{"compound": "thermal ALD of ruthenium on Ru(0001) with RuCp(CO)2Et as the precursor and NH3 as the co-reactant", "system": "doses: 10 Pa for 2 s then 100 Pa for 10 s, with 5 s purges", "method": "a mean-field microkinetic model on RPBE//rev-vdW-DF2 (worse than guessing on published processes)", "remark": "this model missed its lab check; the model has no sink for the precursor's carbon, so any that stays limits growth; no growth of Ru, with solid C favoured; that may be false, as this functional puts deposition too far uphill; not yet steady", "net Ru gain per ALD cycle at a substrate temperature of 100 °C [atoms/nm²]": 0.012, "net Ru gain per ALD cycle at a substrate temperature of 200 °C [atoms/nm²]": 0.00, "net Ru gain per ALD cycle at a substrate temperature of 300 °C [atoms/nm²]": 0.00}
{"compound": "thermal ALD of RuSi on Ru/Si-terminated CsCl-type RuSi(110) from RuCp2, then SiH2I2", "system": "doses: 10 Pa for 2 s then 100 Pa for 10 s, with 5 s purges", "method": "a mean-field microkinetic model on rev-vdW-DF2 (worse than guessing on published processes)", "remark": "this model missed its lab check; growth from the precursor alone may be false; the model has no sink for the precursor's carbon, so any that stays limits growth; some by-products' volatility is assumed; no growth of RuSi, with solid C favoured; that may be false, as this functional puts deposition too far uphill", "net Ru gain per ALD cycle at a substrate temperature of 400 °C [atoms/nm²]": 0.097, "net Si gain per ALD cycle at a substrate temperature of 400 °C [atoms/nm²]": 0.15}